[r2SCAN+U and HSE06] CrMn5O8 (C2/m): largest ω_LO among the polar modes = 703 cm^-1